Computed values

bare monoclinic ZrO2(-111), surface Zr atom (bonded to 6 O, and to O of the adsorbate; 1.2 Å below the adsorbate-free surface's top heavy atom) beside reacted H2O (split into OH (on Zr) and H (on O)), coverage 0.75 per nm² by HSE06 ΔSCF on r2SCAN+rVV10 geometries (remark: its lab check passed, but had no case like this; other products may be lower; less sure for a transition metal in a compound) => ΔE_B(Zr 3d5/2) relative to the substrate line -0.17 eV